First-principles data

[r²SCAN ΔSCF] amorphous In-Ga-Zn oxide (In:Ga:Zn = 2:1:2), In atom (with a share of the trapped electrons; neighbours O at 2.16, 2.18, 2.35, 2.46 and 2.47 Å; nearest metal In at 2.81 Å; 4.37 Å from the defect) at interstitial H (charge -1; as a hydroxyl; nearest metals Ga at 2.3 Å, In at 2.4 Å, Zn at 2.7 Å, In at 2.7 Å and Zn at 2.8 Å) (remark: not checked against measurements; a learned potential made the glass; it may ionize in a larger cell; metals trap two of the electrons, and in HSE06 such forms are almost never as stable as charge +1; without the cell's charged background, about 0.2 eV higher per unit of positive charge): core-level In 3d binding-energy shift (relative to its element's mean in the defect-free film) = -0.60 eV
[r²SCAN ΔSCF] InGaZnO₄ (amorphous, low density, 5.24 g/cm³), In atom (neighbours O at 2.12, 2.15, 2.16 and 2.25 Å; H at 1.86 Å; nearest metal Zn at 2.97 Å; 1.86 Å from the defect) at an O vacancy holding one H (charge +1; as H on metal; the missing O was bonded to 2 In and 1 Zn; nearest metals In at 2.0 Å, In at 2.1 Å, Zn at 2.2 Å, Zn at 3.1 Å and Ga at 3.2 Å) (remark: not checked against measurements; a learned potential made the glass; without the cell's charged background, about 0.2 eV higher per unit of positive charge): core-level In 3d binding-energy shift (relative to its element's mean in the defect-free film) = 0.41 eV
[r²SCAN ΔSCF] a-In–Ga–Zn–O with cation ratio In:Ga:Zn = 3:1:2, In atom (neighbours O at 2.11, 2.11, 2.13, 2.13 and 2.28 Å; nearest metal Zn at 3.02 Å), melt-quench model no. 4, without defects (remark: not checked against measurements; a learned potential made the glass): core-level In 3d binding-energy shift (relative to its element's mean in the defect-free film) = 0.29 eV
[HSE06 ΔSCF on r²SCAN geometries] a-In–Ga–Zn–O with cation ratio In:Ga:Zn = 4:1:1, nearest metal to an H on metal at interstitial H (charge -1) (remark: not checked against measurements; a learned potential made the glass; without the cell's charged background, about 0.2 eV higher per unit of positive charge; some sites aren't minima in HSE06; some sites include a lasting rearrangement of the glass; most sites probably have a lower form): core-level In 3d binding-energy shift (relative to its element's mean in the defect-free film, mean over 11 sites where that is In) = -0.12 eV, core-level In 3d binding-energy shift (relative to its element's mean in the defect-free film, lowest of 11 sites where that is In) = -0.45 eV, core-level In 3d binding-energy shift (relative to its element's mean in the defect-free film, highest of 11 sites where that is In) = 0.18 eV, core-level In 3d binding-energy shift (relative to its element's mean in the defect-free film, mean over the 5 sites where it's bonded to 4 O and 1 H) = -0.09 eV, core-level In 3d binding-energy shift (relative to its element's mean in the defect-free film, mean over the 6 sites where it's bonded to 5 O and 1 H) = -0.15 eV
[r²SCAN ΔSCF] a-In–Ga–Zn–O with cation ratio In:Ga:Zn = 2:1:1, In atom (with a share of the trapped electrons; neighbours O at 2.07, 2.10 and 2.11 Å; nearest metal In at 2.86 Å; 4.0 Å from the defect) at an O vacancy holding one H (charge -1; as H on metal; the missing O was bonded to 1 In and 2 Ga; nearest metals Ga at 1.9 Å, In at 2.0 Å, Ga at 2.7 Å, Zn at 3.1 Å and Zn at 3.3 Å) (remark: not checked against measurements; a learned potential made the glass; it may ionize in a larger cell; metals trap two of the electrons, and in HSE06 such forms are almost never as stable as charge +1; without the cell's charged background, about 0.2 eV higher per unit of positive charge): core-level In 3d binding-energy shift (relative to its element's mean in the defect-free film) = -0.53 eV
[r²SCAN ΔSCF] a-In–Ga–Zn–O with cation ratio In:Ga:Zn = 10:1:1, In atom (neighbours O at 2.06, 2.08, 2.12 and 2.25 Å; H at 1.81 Å; nearest metal In at 3.14 Å; 1.81 Å from the defect) at an O vacancy holding one H (charge -1; as H on metal; the missing O was bonded to 4 In; nearest metals In at 2.2 Å, In at 2.2 Å, In at 2.2 Å, In at 2.3 Å and In at 3.6 Å) (remark: not checked against measurements; a learned potential made the glass; it may ionize in a larger cell; metals trap two of the electrons, and in HSE06 such forms are almost never as stable as charge +1; without the cell's charged background, about 0.2 eV higher per unit of positive charge): core-level In 3d binding-energy shift (relative to its element's mean in the defect-free film) = 0.03 eV
[r²SCAN ΔSCF] a-In–Ga–Zn–O with cation ratio In:Ga:Zn = 4:2:3, In atom (with a share of the trapped electrons; neighbours O at 2.10, 2.18, 2.21 and 2.37 Å; nearest metal Ga at 3.13 Å; 1.67 Å from the defect) at an O vacancy (charge 0; the missing O was bonded to 2 In, 1 Ga and 1 Zn; nearest metals In at 1.7 Å, Zn at 1.9 Å, In at 2.5 Å, Ga at 2.6 Å and Zn at 3.5 Å) (remark: not checked against measurements; a learned potential made the glass; it may ionize in a larger cell): core-level In 3d binding-energy shift (relative to its element's mean in the defect-free film) = -0.87 eV
[PBEsol ΔSCF on r²SCAN geometries] bixbyite In₂O₃, oxygen divacancy (V_O–V_O), charge +2, atom: In with 4 O at 2.22 to 2.29 Å, 2.0 Å from the defect (remark: such values missed their lab check, which had only other elements; less sure, as charge may have moved towards the hole): core-level In 3d binding-energy shift (relative to the same site in the perfect crystal) = 0.43 eV, core-level In 3d binding-energy shift (relative to the mean over In's sites in the perfect crystal) = 0.44 eV
[r²SCAN ΔSCF] amorphous In-Ga-Zn oxide (In:Ga:Zn = 3:1:1), In atom (neighbours O at 2.07, 2.08, 2.12, 2.13 and 2.27 Å; nearest metal In at 3.21 Å), defect-free, quenched sample 2 (remark: not checked against measurements; a learned potential made the glass): core-level In 3d binding-energy shift (relative to its element's mean in the defect-free film) = -0.15 eV
[LAK ΔSCF on r²SCAN geometries] a-In-Zn-O (cation ratio In:Zn = 1:3), In atom (with a share of the trapped electrons; neighbours O at 2.10, 2.17, 2.19 and 2.23 Å; nearest metal In at 2.88 Å; 3.65 Å from the defect) at interstitial H (charge -1; as a hydroxyl; nearest metals Zn at 2.3 Å, Zn at 2.3 Å, Zn at 2.4 Å, Zn at 2.5 Å and Zn at 2.7 Å) (remark: not checked against measurements; a learned potential made the glass; it may ionize in a larger cell; metals trap two of the electrons, and in HSE06 such forms are almost never as stable as charge +1; includes a lasting rearrangement of the glass; without the cell's charged background, about 0.2 eV higher per unit of positive charge): core-level In 3d binding-energy shift (relative to its element's mean in the defect-free film) = -0.46 eV
[HSE06 ΔSCF] bilayer of a-Al₂O₃ on top of a-In₃GaZn₂O₈, In atom (bonded to 5 O at 2.10 to 2.20 Å; 0.6 Å into the amorphous Al2O3 from the interface) in a stack (remark: atoms' shifts narrowly missed their lab check; one small model of the interface; includes this model's interface dipole): core-level In 3d binding-energy shift (relative to the mean line inside the amorphous In3GaZn2O8) = 0.39 eV
[r²SCAN ΔSCF] amorphous In-Ga oxide (In:Ga = 1:1), In atom (neighbours O at 2.09, 2.10, 2.19 and 2.19 Å; H at 1.79 Å; nearest metal In at 3.25 Å; 1.79 Å from the defect) at an O vacancy holding one H (charge -1; as H on metal; the missing O was bonded to 3 In; nearest metals In at 1.7 Å, In at 1.9 Å, In at 2.4 Å, Ga at 3.4 Å and In at 3.4 Å) (remark: not checked against measurements; a learned potential made the glass; metals trap two of the electrons, and in HSE06 such forms are almost never as stable as charge +1; without the cell's charged background, about 0.2 eV higher per unit of positive charge): core-level In 3d binding-energy shift (relative to its element's mean in the defect-free film) = -0.74 eV